the reaction CH3CH2I* → CH2CH2I* + H* on Ir(111) precovered with 7.8 CO per nm², 1.03 nm² cell by harmonic transition-state theory on RPBE//rev-vdW-DF2 (remark: the layer rearranges into a higher form than its reference, and a lower one may exist; the barrier may be too high, as the path starts above the reactants' lowest state) → log10 kb (s⁻¹ per site, unit coverages) at 300 °C 4.5
surface step H2O2* + O* → OOH* + OH* on an Mo(110) slab carrying 10.7 preadsorbed O atoms per nm², simulation cell of 1.12 nm² in the surface plane by harmonic transition-state theory on r²SCAN+rVV10//rev-vdW-DF2 (remark: the same calculation in rev-vdW-DF2 missed its lab check on clean surfaces' barriers; a bond is so stretched that an adsorbate may be little more than its pieces; a pose with a barely broken bond is lower; includes a transfer of charge that depends on the cell, and is probably overstated; an adsorbed state may be short-lived; the layer has a lower arrangement that the search missed; the layer rearranges into a higher form than its reference, and a lower one may exist; only an estimate, as no saddle converged) → log10 kb (s⁻¹ per site, unit coverages) at 300 °C 3.1
formation of Ru(CH3CH(CH2)CH3)Cl(CO)3* and Al(CH3CH(CH2)CH3)2Cl* from RuCl(CO)3* and Al(CH3CH(CH2)CH3)3Cl* on the Al/Ru-terminated RuAl(110) slab by harmonic transition-state theory on optB88-vdW//rev-vdW-DF2 (remark: the same calculation in rev-vdW-DF2 missed its lab check on barriers; a ligand is bound by another atom than usual; a much lower path may exist) → log10 kb (s⁻¹ per site, unit coverages) at 300 °C -9.9
the reaction CH3CH2CH2CH3* → CH3CH2CH2CH2* + H* on Al-terminated Ni2Al3(10-11) by harmonic transition-state theory on RPBE//rev-vdW-DF2 → log10 kb (s⁻¹ per site, unit coverages) at 300 °C 1.2, log10 of the reactive uptake coefficient per gas-surface collision at T = 300 °C -14.0
adsorbed SiH3Cl → adsorbed SiH3 + adsorbed Cl on Co/Si-terminated CoSi(100) bearing 0.6 iPr-dad ligands per nm², 1.56 nm² cell, iPr-dad: 1,4-diisopropyl-1,4-diazabutadiene by harmonic transition-state theory on rev-vdW-DF2 (remark: this method missed its lab check on clean surfaces' barriers) → log10 kb (s⁻¹ per site, unit coverages) at 300 °C 7.3, log10(reaction probability per collision from the gas) at 300 °C, site blocking by the layer ignored 0.0
surface reaction SiH4* → SiH3* + H* on silicon-terminated tetragonal MoSi2(112) precovered with 1.8 C6H6/nm², simulation cell of 1.65 nm² in the surface plane by harmonic transition-state theory on rev-vdW-DF2 (remark: this method missed its lab check on clean surfaces' barriers; an adsorbed state may be short-lived) → log10 kb (s⁻¹ per site, unit coverages) at 300 °C 3.7
reaction Cu(acac)* → Cu(CH3C(O)CHC(CH2)O)* + H* on Al/Cu-terminated θ-CuAl2(101), acac: acetylacetonate by harmonic transition-state theory on optB88-vdW//rev-vdW-DF2 (remark: the same calculation in rev-vdW-DF2 missed its lab check on barriers; a lower minimum than the products' lies just after the saddle) → log10 kb (s⁻¹ per site, unit coverages) at 300 °C 5.4